First-principles data

We ran GGA-PBEsol on the Hf-Mn-Al compound Hf<sub>2</sub>Mn<sub>4</sub>Al<sub>3</sub> in P-3m1, #164 (ferromagnetic (11-20) planes stacked antiferromagnetically) and found that its density is 8.756 g/cc and its average distance from each atom to its closest neighbor is 2.472 angstrom.

When MoAu5 in Cmmm is calculated with r²SCAN (remark: not the ground state), the density is 17.00 g/cc, the average distance from each atom to its closest neighbor is 2.845 angstrom, the a-axis length is 4.289 angstrom, the b lattice parameter is 12.14 angstrom, the c is 4.054 angstrom and the mean bond length between the Au site and its 12 nearest neighbours is 2.924 angstrom.

When the Mg-Pt-Pd-Ag compound Mg<sub>4</sub>PtPd<sub>2</sub>Ag in R-3m, #166 is calculated with r²SCAN, the density is 7.882 g/cc, the average distance from each atom to its closest neighbor is 2.719 angstrom, the a-axis length is 4.499 angstrom, the c is 22.11 angstrom and the mean bond length between the Pt site and its 8 nearest neighbours is 2.723 angstrom.

When magnesium scandium nitride (MgSc<sub>3</sub>N) in Cmmm, #65 is calculated with r²SCAN, the density is 3.075 g/cc, the average distance from each atom to its closest neighbor is 2.404 angstrom, the a-axis length is 6.489 angstrom, the b lattice parameter is 12.88 angstrom, the c is 4.476 angstrom and the mean bond length between the N site and its 6 nearest neighbours is 2.242 angstrom.

We ran r²SCAN on lithium lutetium nickel germanide (LiLuNiGe) in F-43m, #216 and found that its density is 8.896 g/cc, its average distance from each atom to its closest neighbor is 2.668 angstrom, its a-axis length is 6.161 angstrom and its mean bond length between the Ge site and its 8 nearest neighbours is 2.668 angstrom.

When zinc lead titanium nitride (ZnPbTi<sub>4</sub>N<sub>2</sub>) in P-6m2, #187 is calculated with r²SCAN+rVV10, the density is 7.353 g/cc, the average distance from each atom to its closest neighbor is 2.288 angstrom, the a-axis length is 3.088 angstrom, the c is 13.46 angstrom and the mean bond length between the Ti site and its 3 nearest neighbours is 2.091 angstrom.

When TiMoCN in R3m is calculated with r²SCAN, the density is 7.024 g/cc, the average distance from each atom to its closest neighbor is 2.124 angstrom, the a-axis length is 3.036 angstrom, the c is 15.09 angstrom and the mean bond length between the Mo site and its 6 nearest neighbours is 2.187 angstrom.

We ran HSE on Mg2 Se2 Te1 Zn1 in Cmc2<sub>1</sub>, #36 and found that its density is 4.047 g/cc, its average distance from each atom to its closest neighbor is 2.545 angstrom, its a-axis length is 12.72 angstrom, its b lattice parameter is 7.396 angstrom, its c is 6.970 angstrom and its mean bond length between the Zn site and its 4 nearest neighbours is 2.570 angstrom.

We ran r²SCAN+rVV10 on CdGe2Br6 in C2/m and found that its density is 4.667 g/cc, its average distance from each atom to its closest neighbor is 2.797 angstrom, its b lattice parameter is 3.991 angstrom, its c is 7.834 angstrom, its lattice parameter β (conventional cell) is 101.6 deg and its mean bond length between the Cd site and its 6 nearest neighbours is 2.790 angstrom.

When lanthanum copper hafnium selenide (La<sub>3</sub>CuHfSe<sub>7</sub>) in P6<sub>3</sub>, #173 is calculated with r²SCAN, the density is 6.228 g/cc, the average distance from each atom to its closest neighbor is 2.569 angstrom, the a-axis length is 10.57 angstrom, the c is 6.674 angstrom and the mean bond length between the Hf site and its 4 nearest neighbours is 2.502 angstrom.

We ran HSE06+D3 on As1 F3 in P6<sub>3</sub>, #173 (at 4 GPa) and found that its density is 3.924 g/cc, its average distance from each atom to its closest neighbor is 1.758 angstrom and its mean bond length between the As site and its 3 nearest neighbours is 1.758 angstrom.

When S1 Te1 W1 in P2/m, #10 is calculated with r²SCAN+rVV10, the density is 8.905 g/cc, the average distance from each atom to its closest neighbor is 2.527 angstrom, the a-axis length is 5.713 angstrom, the b lattice parameter is 3.316 angstrom, the c is 6.895 angstrom and the lattice parameter β (conventional cell) is 101.3 deg.

We ran r²SCAN on lanthanum cobalt lithium carbide (La<sub>2</sub>CoLiC) in P4/mmm, #123 and found that its density is 5.598 g/cc, its average distance from each atom to its closest neighbor is 2.455 angstrom, its a-axis length is 5.385 angstrom, its c is 3.639 angstrom and its mean bond length between the Li site and its 22 nearest neighbours is 3.739 angstrom.

When lanthanum aluminum hafnium oxide (La<sub>3</sub>Al<sub>15</sub>Hf<sub>5</sub>O<sub>37</sub>) in Cc, #9 is calculated with HSE, the density is 5.787 g/cc, the average distance from each atom to its closest neighbor is 1.858 angstrom, the a-axis length is 23.04 angstrom, the b lattice parameter is 11.59 angstrom, the c is 9.989 angstrom and the lattice parameter β (conventional cell) is 97.23 deg.

When AlGaS3 in R3m is calculated with HSE06+D3, the density is 3.446 g/cc, the average distance from each atom to its closest neighbor is 2.360 angstrom, the a-axis length is 3.489 angstrom, the c is 26.46 angstrom and the mean bond length between the Al site and its 6 nearest neighbours is 2.444 angstrom.

We ran HSE on Ba1 F1 Rb1 Te1 in P4/nmm, #129 and found that its density is 4.707 g/cc, its average distance from each atom to its closest neighbor is 3.103 angstrom, its a-axis length is 4.902 angstrom, its c is 10.85 angstrom and its mean bond length between the Rb site and its 8 nearest neighbours is 3.496 angstrom.

We ran r²SCAN on W2MoO6 in P-31m and found that its density is 9.572 g/cc, its average distance from each atom to its closest neighbor is 1.974 angstrom, its a-axis length is 4.802 angstrom, its c is 4.861 angstrom and its mean bond length between the W site and its 6 nearest neighbours is 2.047 angstrom.

We ran r²SCAN on manganese aluminum silicide (Mn<sub>5</sub>AlSi<sub>4</sub>) in P4/mmm, #123 and found that its density is 5.908 g/cc, its average distance from each atom to its closest neighbor is 2.431 angstrom, its a-axis length is 2.740 angstrom, its c is 15.50 angstrom and its Mn-site bond distance averaged over the first neighbor shell is 2.596 angstrom.

When Ir2 Ni1 Os1 Ta2 Zn2 in C222, #21 (C222-ordered) is calculated with GGA-PBEsol, the density is 16.35 g/cc, the average distance from each atom to its closest neighbor is 2.646 angstrom, the a-axis length is 5.747 angstrom, the b lattice parameter is 17.18 angstrom and the c is 6.950 angstrom.

We ran r²SCAN+D3(BJ) on bismuth iodide (BiI) in F-43m, #216 and found that its density is 5.393 g/cc, its average distance from each atom to its closest neighbor is 3.226 angstrom, its a-axis length is 7.451 angstrom and its shortest distance between bismuth and a neighbouring atom is 3.226 angstrom.

We ran HSE06+D3 on YOBr in P4/nmm and found that its density is 4.929 g/cc, its average distance from each atom to its closest neighbor is 2.531 angstrom, its a-axis length is 3.818 angstrom, its c is 8.540 angstrom and its mean bond length between the Y site and its 4 nearest neighbours is 2.214 angstrom. As measured, YOBr (P4/nmm) has a = 3.838, c = 8.241 Å.

When the Ta-Rh-Au-Zn compound TaRhAuZn in I-4m2, #119 is calculated with r²SCAN, the density is 14.71 g/cc, the average distance from each atom to its closest neighbor is 2.785 angstrom, the a-axis length is 3.977 angstrom, the c is 7.798 angstrom and the mean bond length between the Au site and its 12 nearest neighbours is 2.794 angstrom.

When copper indium silicide (Cu<sub>2</sub>In<sub>3</sub>Si<sub>2</sub>) in C2/m, #12 is calculated with r²SCAN, the density is 6.629 g/cc, the average distance from each atom to its closest neighbor is 2.555 angstrom, the a-axis length is 13.41 angstrom, the b lattice parameter is 2.871 angstrom, the c is 6.879 angstrom and the lattice parameter β (conventional cell) is 93.49 deg.

When Pb2HfNbSe6 in P4/mmm is calculated with r²SCAN, the density is 7.179 g/cc, the average distance from each atom to its closest neighbor is 2.753 angstrom, the a-axis length is 5.112 angstrom, the c is 10.26 angstrom and the mean bond length between the Pb site and its 12 nearest neighbours is 3.620 angstrom.